Computed values

With optB88-vdW, we obtain for orthorhombic carbon bisulfide (CS₂) in Pbcn a V/N of 25.6 Å3/atom.
With rMS-RPBEl, we obtain for orthorhombic HfTiW₂Si₄ in Pmmm (remark: doubtful: it includes the strain energy of another functional's geometry) a ΔH_f of -0.15 eV/atom.
With DFT-PBEsol, we obtain for inverse spinel dimagnesium titanate in Imma (under biaxial strain of +1.5% in the (001) plane) a V/N of 10.8 Å3/atom.
With SevenNet-0 (machine-learned potential), we obtain for RuCrAs2 in Pmc21 a VRH shear modulus G of 38.12 GPa, a Hill-averaged Young's modulus of 103.5 GPa, a ν_VRH of 0.357, a polycrystalline P-wave velocity of 4.602 km/s, a polycrystalline transverse sound velocity of 2.168 km/s and a Θ_D (elastic) of 291.3 K.